DFT results

Sc2PbGe (space group Pm) was studied in DFT-LDA, where its average DOS within approximately ±0.4 eV of the Fermi level equals 0.573 states/eV per atom and its enthalpy of mixing ΔH_mix from the Cmcm end members ScPb and ScGe equals 69.65 meV per atom.
Within r2SCAN+SOC, HfWN2 (space group P-6m2) is found to have an average DOS within approximately ±0.4 eV of the Fermi level of 0.394 states/eV per atom.
Within DFT-LDA, cubic SrFeO3 is found to have an average DOS within approximately ±0.4 eV of the Fermi level of 0.271 states/eV per atom, a spin polarization around the Fermi energy of -35.13 % and a maximum site-projected spin moment of 2.629 Bohr magnetons. Experiment gives it an ordered moment of 2.7 μB (perovskite, for Fe, 77 K, helical spin structure).
Within OFR2, ordered ZrTaSi0.5Ge0.5 (space group Imma) ((001)-plane biaxial strain: +1%) is found to have an average DOS within approximately ±0.4 eV of the Fermi level of 0.441 states/eV per atom.
Cd3N2 (space group C2/m) was studied in HSEsol, where its average DOS within approximately ±0.4 eV of the Fermi level equals 0.044 states/eV per atom.
Ir6Zn3Al2Ga (space group Immm) ([001], [010] shear strain component = +3.6%) was studied in r2SCAN meta-GGA, where its average DOS within approximately ±0.4 eV of the Fermi level equals 0.265 states/eV per atom, its strain-induced change in total energy equals 7.319 meV per atom and its τ equals 4.798 GPa.
Within optB88-vdW, WTeSe4 (space group P2/m) is found to have an average DOS within approximately ±0.4 eV of the Fermi level of 0.528 states/eV per atom and a highest Γ-point phonon frequency of the simulation cell of 215.7 cm^-1.
Cu5Sn (space group C2/m) was studied in N12, where its average DOS within approximately ±0.4 eV of the Fermi level equals 0.275 states/eV per atom.
Within GGA-PBEsol, ScNiAl2 (space group P4/mmm) is found to have an average DOS within approximately ±0.4 eV of the Fermi level of 0.680 states/eV per atom and a highest Γ-point phonon frequency of the simulation cell of 415.9 cm^-1.
Cu2NiSiSe4 (space group Fmm2) was studied in OFR2, where its average DOS within approximately ±0.4 eV of the Fermi level equals 0.563 states/eV per atom and its maximum site-projected spin moment equals 0.727 Bohr magnetons.
Within r2SCAN meta-GGA, Ca2AgAu5Ga4 (space group Immm) is found to have an average DOS within approximately ±0.4 eV of the Fermi level of 0.324 states/eV per atom, a highest Γ-point phonon frequency of the simulation cell of 227.0 cm^-1 and an enthalpy of mixing ΔH_mix from the Cmmm end members CaAg3Ga2 and CaAu3Ga2 of -12.96 meV per atom.
Within GGA-PBEsol, Sn3Si2Ge4C3 (space group Cm) is found to have an average DOS within approximately ±0.4 eV of the Fermi level of 0.077 states/eV per atom, a VRH shear modulus G of 60.45 GPa, an E_Hill of 149.4 GPa, a highest Γ-point phonon frequency of the simulation cell of 709.4 cm^-1, an enthalpy of mixing ΔH_mix from the R3m end members SnGe2C and SnSi2C of -34.94 meV per atom and a ν_H of 0.236.